Simulation summary

As1 Pd5 (C2/m), r2SCAN-relaxed structure, a < b < c
functional: PBEsol
constant-mean-free-path ρλ (harmonic mean over the three principal axes): 15.8 ×10⁻¹⁶ Ω m²

Ca1 Cd1 Pd1 (Pnma), at the r2SCAN equilibrium geometry, lattice constants ordered b < a < c
functional: PBEsol
resistivity–mean free path product for transport along a, constant-λ approximation: 16.9 ×10⁻¹⁶ Ω m²
ρ₀λ product along b (constant mean free path approximation): 14.3 ×10⁻¹⁶ Ω m²
(ρ₀λ)_c, constant mean free path: 15.8 ×10⁻¹⁶ Ω m²
constant-mean-free-path ρλ (harmonic mean over the three principal axes): 15.6 ×10⁻¹⁶ Ω m²

gamma2′-AuCd
functional: RPBE
remark: not checked against measurements
resistivity–mean free path product for transport along a, constant-λ approximation: 9.18 ×10⁻¹⁶ Ω m²
ρ₀λ product along b (constant mean free path approximation): 10.0 ×10⁻¹⁶ Ω m²
(ρ₀λ)_c, constant mean free path: 9.86 ×10⁻¹⁶ Ω m²
direction-averaged ρ₀λ product (constant mean free path approximation): 9.68 ×10⁻¹⁶ Ω m²

Ge1 Ru1 Ti1 (Ima2), geometry optimized at the r²SCAN level, axis convention c < a < b
functional: LAK
resistivity–mean free path product for transport along a, constant-λ approximation: 25.0 ×10⁻¹⁶ Ω m²
ρ₀λ product along b (constant mean free path approximation): 88.0 ×10⁻¹⁶ Ω m²
(ρ₀λ)_c, constant mean free path: 60.1 ×10⁻¹⁶ Ω m²
constant-mean-free-path ρλ (harmonic mean over the three principal axes): 44.2 ×10⁻¹⁶ Ω m²

Ge2 In1 La2 (P4/mbm), structure optimized with r2SCAN
functional: r²SCAN
resistivity–mean free path product for transport along a, constant-λ approximation: 34.1 ×10⁻¹⁶ Ω m²
(ρ₀λ)_c, constant mean free path: 14.6 ×10⁻¹⁶ Ω m²
constant-mean-free-path ρλ (harmonic mean over the three principal axes): 23.6 ×10⁻¹⁶ Ω m²

ZrBi (Cmcm), r2SCAN structure, axes a < b < c
functional: HSE06
resistivity–mean free path product for transport along a, constant-λ approximation: 31.4 ×10⁻¹⁶ Ω m²
ρ₀λ product along b (constant mean free path approximation): 41.4 ×10⁻¹⁶ Ω m²
(ρ₀λ)_c, constant mean free path: 24.9 ×10⁻¹⁶ Ω m²
constant-mean-free-path ρλ (harmonic mean over the three principal axes): 31.2 ×10⁻¹⁶ Ω m²

Pb5 Rh4 (Fmmm), r2SCAN-relaxed structure, a < b < c
functional: HSE06
resistivity–mean free path product for transport along a, constant-λ approximation: 34.7 ×10⁻¹⁶ Ω m²
ρ₀λ product along b (constant mean free path approximation): 33.9 ×10⁻¹⁶ Ω m²
(ρ₀λ)_c, constant mean free path: 19.4 ×10⁻¹⁶ Ω m²
constant-mean-free-path ρλ (harmonic mean over the three principal axes): 27.3 ×10⁻¹⁶ Ω m²

H4 Ti2 Zr1 (Fd-3m), structure optimized with r2SCAN
functional: r²SCAN
remark: its Fermi surface is small, so slight doping could change this greatly
ρ₀λ product (constant mean free path approximation): 249 ×10⁻¹⁶ Ω m²

B3 Ni1 W3 (Cmcm), r2SCAN-relaxed structure, a < b < c
functional: HSE06
resistivity–mean free path product for transport along a, constant-λ approximation: 16.7 ×10⁻¹⁶ Ω m²
ρ₀λ product along b (constant mean free path approximation): 13.2 ×10⁻¹⁶ Ω m²
(ρ₀λ)_c, constant mean free path: 15.2 ×10⁻¹⁶ Ω m²
constant-mean-free-path ρλ (harmonic mean over the three principal axes): 14.9 ×10⁻¹⁶ Ω m²

Be12 W1 (I4/mmm), structure optimized with r2SCAN
functional: PBEsol
resistivity–mean free path product for transport along a, constant-λ approximation: 28.4 ×10⁻¹⁶ Ω m²
(ρ₀λ)_c, constant mean free path: 16.1 ×10⁻¹⁶ Ω m²
constant-mean-free-path ρλ (harmonic mean over the three principal axes): 22.6 ×10⁻¹⁶ Ω m²

cubic Laves phase ScIr2, structure optimized with r2SCAN
functional: r²SCAN+SOC
remark: the lattice has imaginary phonons at 295 K in one or more functionals
ρ₀λ product (constant mean free path approximation): 26.0 ×10⁻¹⁶ Ω m²

Li2 Mg1 Tl1 (Fm-3m), structure optimized with r2SCAN
functional: HSE06
ρ₀λ product (constant mean free path approximation): 11.4 ×10⁻¹⁶ Ω m²

YRhGa (Pnma), r2SCAN structure, axes b < a < c
functional: r²SCAN
resistivity–mean free path product for transport along a, constant-λ approximation: 15.5 ×10⁻¹⁶ Ω m²
ρ₀λ product along b (constant mean free path approximation): 9.58 ×10⁻¹⁶ Ω m²
(ρ₀λ)_c, constant mean free path: 49.5 ×10⁻¹⁶ Ω m²
constant-mean-free-path ρλ (harmonic mean over the three principal axes): 15.9 ×10⁻¹⁶ Ω m²

6R-CaSi2 (R-3m)
functional: PBEsol
remark: not checked against measurements
resistivity–mean free path product for transport along a, constant-λ approximation: 30.2 ×10⁻¹⁶ Ω m²
(ρ₀λ)_c, constant mean free path: 63.8 ×10⁻¹⁶ Ω m²
direction-averaged ρ₀λ product (constant mean free path approximation): 36.6 ×10⁻¹⁶ Ω m²

Si1 Te1 Zr1 (P4/nmm), structure optimized with r2SCAN
functional: r²SCAN
remark: without dispersion, so weakly bound layers or chains may lie too far apart
resistivity–mean free path product for transport along a, constant-λ approximation: 20.5 ×10⁻¹⁶ Ω m²
(ρ₀λ)_c, constant mean free path: 181 ×10⁻¹⁶ Ω m²
constant-mean-free-path ρλ (harmonic mean over the three principal axes): 29.1 ×10⁻¹⁶ Ω m²

CaMgPd (Pnma), r2SCAN structure, axes b < a < c
functional: r²SCAN
resistivity–mean free path product for transport along a, constant-λ approximation: 16.6 ×10⁻¹⁶ Ω m²
ρ₀λ product along b (constant mean free path approximation): 14.5 ×10⁻¹⁶ Ω m²
(ρ₀λ)_c, constant mean free path: 18.4 ×10⁻¹⁶ Ω m²
constant-mean-free-path ρλ (harmonic mean over the three principal axes): 16.3 ×10⁻¹⁶ Ω m²

BaCuBi (P63/mmc), r2SCAN structure
functional: r²SCAN+SOC
remark: without dispersion, so weakly bound layers or chains may lie too far apart; its Fermi surface is small, so slight doping could change this greatly; it has a gap, or nearly one, in some functional, so may be no metal
resistivity–mean free path product for transport along a, constant-λ approximation: 252 ×10⁻¹⁶ Ω m²
(ρ₀λ)_c, constant mean free path: 742 ×10⁻¹⁶ Ω m²
constant-mean-free-path ρλ (harmonic mean over the three principal axes): 323 ×10⁻¹⁶ Ω m²

Ba3 Hg10 In1 (Immm), r2SCAN-relaxed structure, a < b < c
functional: r²SCAN
resistivity–mean free path product for transport along a, constant-λ approximation: 23.9 ×10⁻¹⁶ Ω m²
ρ₀λ product along b (constant mean free path approximation): 37.1 ×10⁻¹⁶ Ω m²
(ρ₀λ)_c, constant mean free path: 26.1 ×10⁻¹⁶ Ω m²
constant-mean-free-path ρλ (harmonic mean over the three principal axes): 28.0 ×10⁻¹⁶ Ω m²

CsCl-type NiBe
functional: r²SCAN
remark: not checked against measurements; the lattice has imaginary phonons at 295 K in one or more functionals
ρ₀λ product (constant mean free path approximation): 7.65 ×10⁻¹⁶ Ω m²

SrPdAs (P63/mmc), r2SCAN structure
functional: PBEsol
resistivity–mean free path product for transport along a, constant-λ approximation: 11.3 ×10⁻¹⁶ Ω m²
(ρ₀λ)_c, constant mean free path: 61.6 ×10⁻¹⁶ Ω m²
constant-mean-free-path ρλ (harmonic mean over the three principal axes): 15.5 ×10⁻¹⁶ Ω m²

Cu1 Ge1 Zr1 (Pnma), at the r2SCAN equilibrium geometry, lattice constants ordered b < a < c
functional: PBEsol
resistivity–mean free path product for transport along a, constant-λ approximation: 14.0 ×10⁻¹⁶ Ω m²
ρ₀λ product along b (constant mean free path approximation): 25.8 ×10⁻¹⁶ Ω m²
(ρ₀λ)_c, constant mean free path: 24.7 ×10⁻¹⁶ Ω m²
constant-mean-free-path ρλ (harmonic mean over the three principal axes): 19.9 ×10⁻¹⁶ Ω m²

B2 LuPd
functional: r²SCAN+SOC
remark: not checked against measurements
ρ₀λ product (constant mean free path approximation): 8.50 ×10⁻¹⁶ Ω m²

tetragonal ZrH2, structure optimized with r2SCAN
functional: PBEsol
resistivity–mean free path product for transport along a, constant-λ approximation: 19.7 ×10⁻¹⁶ Ω m²
(ρ₀λ)_c, constant mean free path: 17.6 ×10⁻¹⁶ Ω m²
constant-mean-free-path ρλ (harmonic mean over the three principal axes): 18.9 ×10⁻¹⁶ Ω m²

Cr1 Ga4 (Im-3m), structure optimized with r2SCAN
functional: r²SCAN+SOC
ρ₀λ product (constant mean free path approximation): 109 ×10⁻¹⁶ Ω m²

OsAl (Pm-3m)
functional: RPBE
remark: not checked against measurements
ρ₀λ product (constant mean free path approximation): 5.69 ×10⁻¹⁶ Ω m²

Ir1 Si1 Zr1 (Pnma), at the r2SCAN equilibrium geometry, lattice constants ordered b < a < c
functional: HSE06
resistivity–mean free path product for transport along a, constant-λ approximation: 27.2 ×10⁻¹⁶ Ω m²
ρ₀λ product along b (constant mean free path approximation): 18.3 ×10⁻¹⁶ Ω m²
(ρ₀λ)_c, constant mean free path: 15.2 ×10⁻¹⁶ Ω m²
constant-mean-free-path ρλ (harmonic mean over the three principal axes): 19.1 ×10⁻¹⁶ Ω m²

Ba1 Os2 P2 (I4/mmm), structure optimized with r2SCAN
functional: LAK
resistivity–mean free path product for transport along a, constant-λ approximation: 18.3 ×10⁻¹⁶ Ω m²
(ρ₀λ)_c, constant mean free path: 66.9 ×10⁻¹⁶ Ω m²
constant-mean-free-path ρλ (harmonic mean over the three principal axes): 24.1 ×10⁻¹⁶ Ω m²

Ag1 Mg1 Y1 (P-62m), structure optimized with r2SCAN
functional: r²SCAN
resistivity–mean free path product for transport along a, constant-λ approximation: 21.7 ×10⁻¹⁶ Ω m²
(ρ₀λ)_c, constant mean free path: 9.03 ×10⁻¹⁶ Ω m²
constant-mean-free-path ρλ (harmonic mean over the three principal axes): 14.8 ×10⁻¹⁶ Ω m²

C3 La2 (I-43d), structure optimized with r2SCAN
functional: LAK
ρ₀λ product (constant mean free path approximation): 51.1 ×10⁻¹⁶ Ω m²

filled skutterudite LaOs4As12, structure optimized with r2SCAN
functional: HSE06
ρ₀λ product (constant mean free path approximation): 33.4 ×10⁻¹⁶ Ω m²

Pd7Ga3 (C2/m), r2SCAN structure, axes b < c < a
functional: r²SCAN+SOC
constant-mean-free-path ρλ (harmonic mean over the three principal axes): 19.3 ×10⁻¹⁶ Ω m²

γ-TiAl (P4/mmm)
functional: RPBE
remark: not checked against measurements
resistivity–mean free path product for transport along a, constant-λ approximation: 8.50 ×10⁻¹⁶ Ω m²
(ρ₀λ)_c, constant mean free path: 10.6 ×10⁻¹⁶ Ω m²
direction-averaged ρ₀λ product (constant mean free path approximation): 9.10 ×10⁻¹⁶ Ω m²